DFT results

At the PBEsol level, Ni₂Zn₃Si (Fd3̄m, no. 227) (r2SCAN-relaxed structure) shows a product of bulk resistivity and electron mean free path, ρ₀λ, for constant mean free path of 12.7 ×10⁻¹⁶ Ω m².
At the LAK level, 1T-Nb2CS2 (P-3m1) (r2SCAN structure) (remark: without dispersion, so weakly bound layers or chains may lie too far apart) shows a ρλ along the a axis at constant λ of 13.3 ×10⁻¹⁶ Ω m², a product of bulk resistivity and electron mean free path for current along c, with constant mean free path of 308 ×10⁻¹⁶ Ω m² and a ρλ product (constant mean free path, from the direction-averaged conductivity) of 19.5 ×10⁻¹⁶ Ω m².
According to r2SCAN + SOC, ZrCuSi (Pnma, no. 62) (r2SCAN-relaxed structure, b < a < c) has a ρλ along the a axis at constant λ of 14.0 ×10⁻¹⁶ Ω m², a ρλ along the b axis at constant λ of 24.0 ×10⁻¹⁶ Ω m², a product of bulk resistivity and electron mean free path for current along c, with constant mean free path of 24.7 ×10⁻¹⁶ Ω m² and a ρλ product (constant mean free path, from the direction-averaged conductivity) of 19.5 ×10⁻¹⁶ Ω m².
According to PBEsol, Pt₉Cu₃B₅ (P6̄2m, no. 189) (r2SCAN-relaxed structure) has a ρλ along the a axis at constant λ of 61.1 ×10⁻¹⁶ Ω m², a product of bulk resistivity and electron mean free path for current along c, with constant mean free path of 11.6 ×10⁻¹⁶ Ω m² and a ρλ product (constant mean free path, from the direction-averaged conductivity) of 25.2 ×10⁻¹⁶ Ω m².
At the r²SCAN level, SrTl (Pm3̄m, no. 221) (r2SCAN-relaxed structure) shows a product of bulk resistivity and electron mean free path, ρ₀λ, for constant mean free path of 13.7 ×10⁻¹⁶ Ω m².
At the RPBE level, CrB-type CaSi (remark: not checked against measurements) shows a ρλ along the a axis at constant λ of 27.5 ×10⁻¹⁶ Ω m², a ρλ along the b axis at constant λ of 46.2 ×10⁻¹⁶ Ω m², a product of bulk resistivity and electron mean free path for current along c, with constant mean free path of 19.2 ×10⁻¹⁶ Ω m² and a directionally averaged resistivity–mean free path product, constant-λ approximation of 27.2 ×10⁻¹⁶ Ω m².
At the r2SCAN + SOC level, HgTaS₂ (R3̄m, no. 166) (r2SCAN-relaxed structure) (remark: without dispersion, so weakly bound layers or chains may lie too far apart; the lattice has imaginary phonons at 295 K in one or more functionals) shows a ρλ along the a axis at constant λ of 14.0 ×10⁻¹⁶ Ω m², a product of bulk resistivity and electron mean free path for current along c, with constant mean free path of 96.8 ×10⁻¹⁶ Ω m² and a ρλ product (constant mean free path, from the direction-averaged conductivity) of 19.6 ×10⁻¹⁶ Ω m².
According to r²SCAN, Sc3RuC4 (C2/m) (r2SCAN structure, axes b < c < a) has a ρλ product (constant mean free path, from the direction-averaged conductivity) of 27.1 ×10⁻¹⁶ Ω m².